Within r2SCAN + transition-state theory, H_i defect in amorphous In-Ge oxide, cation ratio In:Ge = 5:1 (averaged over sites) (remark: a learned potential made the glass; not checked against measurements; leaves out hops that are too fast for the theory, which lowers the mean) is found to have a log₁₀ Γ (Γ in s⁻¹), minimum-barrier O-to-O proton hop, charge +1, T = 400 °C of 9.0.
Within HSE06 (relaxed in HSE06) + transition-state theory with r2SCAN prefactors, interstitial H in amorphous In-W oxide (In:W = 5:1) (mean over sites) (remark: a learned potential made the glass; not checked against measurements) is found to have a log₁₀ Γ (Γ in s⁻¹), minimum-barrier O-to-O proton hop, charge +1, T = 100 °C of 3.3.
Within HSE06 (relaxed in HSE06) + transition-state theory with r2SCAN prefactors, H_i defect in amorphous Sn-Zn oxide, cation ratio Sn:Zn = 2:1 (averaged over sites) (remark: a learned potential made the glass; not checked against measurements) is found to have a log₁₀ Γ (Γ in s⁻¹), minimum-barrier O-to-O proton hop, charge +1, T = 100 °C of 5.7, a log₁₀ Γ (Γ in s⁻¹), minimum-barrier O-to-O proton hop, charge +1, T = 250 °C of 7.8 and a log₁₀ Γ (Γ in s⁻¹), minimum-barrier O-to-O proton hop, charge +1, T = 400 °C of 9.0.
Within HSE06 + transition-state theory with r2SCAN prefactors, N$_{2}$ as a molecular interstitial in an amorphous oxide with cation composition In:Ga = 1:1 (mean of void-adjacent sites) (remark: a learned potential made the glass; not checked against measurements; a lower hop is often missed; one hop doesn't show how mobile it is) is found to have a log10 of the lowest-barrier hop's rate per second, charge 0, N$_{2}$ moving to another site, at 100 °C of -15.6, a log10 of the lowest-barrier hop's rate per second, charge 0, N$_{2}$ moving to another site, at 250 °C of -7.5 and a log10 of the lowest-barrier hop's rate per second, charge 0, N$_{2}$ moving to another site, at 400 °C of -3.1.